{"formula": "W6Cr7", "sg": "R-3m, no. 166", "xc": "DFT (PBE)", "elastic tensor component C33 [GPa]": 467.2, "elastic tensor component C44 [GPa]": 98.19, "Poisson's ratio from the Hill-averaged bulk and shear moduli": 0.339, "longitudinal wave velocity of the polycrystalline aggregate [km s⁻¹]": 5.540, "aggregate shear-wave velocity V_S [km s⁻¹]": 2.732, "Θ_D (elastic) [K]": 381.3}
{"formula": "SrAgNiAs2", "sg": "I-4m2, no. 119", "xc": "DFT (PBEsol)", "elastic tensor component C33 [GPa]": 106.6, "elastic tensor component C44 [GPa]": 32.67}
{"formula": "BeTiNi2", "sg": "P4/mmm, no. 123", "xc": "DFT (PBEsol)", "elastic tensor component C33 [GPa]": 280.6, "elastic tensor component C44 [GPa]": 109.7}
{"formula": "LiBaPdH3", "sg": "P63/mmc, no. 194", "xc": "DFT (PBE)", "elastic tensor component C33 [GPa]": 101.5, "elastic tensor component C44 [GPa]": 8.25, "largest normal-mode wavenumber at the simulation cell's Brillouin-zone center [cm-1]": 1398, "Poisson's ratio from the Hill-averaged bulk and shear moduli": 0.313, "longitudinal wave velocity of the polycrystalline aggregate [km s⁻¹]": 3.607, "aggregate shear-wave velocity V_S [km s⁻¹]": 1.883}
{"formula": "LaSi2NbO8", "sg": "I-4m2, no. 119", "xc": "DFT (PBE)", "elastic tensor component C33 [GPa]": 410.0, "elastic tensor component C44 [GPa]": 46.05}
{"formula": "SnSi2Ge3", "sg": "P3m1, no. 156", "xc": "DFT-LDA", "elastic tensor component C33 [GPa]": 159.6, "elastic tensor component C44 [GPa]": 45.24}
{"formula": "InAl2N2P", "sg": "P3m1", "xc": "DFT (PBEsol)", "elastic tensor component C33 [GPa]": 257.8, "elastic tensor component C44 [GPa]": 48.03, "Poisson's ratio from the Hill-averaged bulk and shear moduli": 0.322, "calculated Vickers hardness (empirical relation) [GPa]": 7.555, "longitudinal wave velocity of the polycrystalline aggregate [km s⁻¹]": 6.768, "aggregate shear-wave velocity V_S [km s⁻¹]": 3.470}
{"formula": "Cs5ClBr4", "sg": "I4/m, no. 87", "xc": "DFT (PBEsol)", "elastic tensor component C33 [GPa]": 30.78, "elastic tensor component C44 [GPa]": 3.12}
{"formula": "AgIO3", "sg": "P63, no. 173", "xc": "DFT (PBE)", "elastic tensor component C33 [GPa]": 28.48, "elastic tensor component C44 [GPa]": 0.33, "largest normal-mode wavenumber at the simulation cell's Brillouin-zone center [cm-1]": 715.5, "Poisson's ratio from the Hill-averaged bulk and shear moduli": 0.463}
{"formula": "Ni6TlAlN2", "sg": "P4/mmm, no. 123", "xc": "DFT (PBEsol)", "elastic tensor component C33 [GPa]": 300.5, "elastic tensor component C44 [GPa]": 51.65}
{"formula": "Ni2CuZn3", "sg": "P4/mmm, no. 123", "xc": "DFT (PBEsol)", "elastic tensor component C33 [GPa]": 168.1, "elastic tensor component C44 [GPa]": 105.3}
{"formula": "Hf5TiN6", "sg": "P4/mmm, no. 123", "xc": "DFT (PBEsol)", "elastic tensor component C33 [GPa]": 618.2, "elastic tensor component C44 [GPa]": 129.1, "Poisson's ratio from the Hill-averaged bulk and shear moduli": 0.249}
{"formula": "ZrPI", "sg": "P3m1, no. 156", "xc": "r2SCAN+rVV10", "elastic tensor component C33 [GPa]": 37.70, "elastic tensor component C44 [GPa]": 10.40, "Poisson's ratio from the Hill-averaged bulk and shear moduli": 0.224}
{"formula": "Ti2ZrCN2", "sg": "I4/mmm", "xc": "DFT (PBEsol)", "elastic tensor component C33 [GPa]": 628.0, "elastic tensor component C44 [GPa]": 170.3, "Poisson's ratio from the Hill-averaged bulk and shear moduli": 0.215, "longitudinal wave velocity of the polycrystalline aggregate [km s⁻¹]": 9.294, "aggregate shear-wave velocity V_S [km s⁻¹]": 5.601, "Θ_D (elastic) [K]": 841.1}
{"formula": "Ti3Nb3Bi2", "sg": "R32, no. 155", "xc": "DFT (PBEsol)", "elastic tensor component C33 [GPa]": 177.1, "elastic tensor component C44 [GPa]": 46.66}
{"formula": "KNaGa3", "sg": "I4/mmm, no. 139", "xc": "DFT-LDA", "elastic tensor component C33 [GPa]": 49.66, "elastic tensor component C44 [GPa]": 6.50, "largest normal-mode wavenumber at the simulation cell's Brillouin-zone center [cm-1]": 318.9, "Poisson's ratio from the Hill-averaged bulk and shear moduli": 0.295}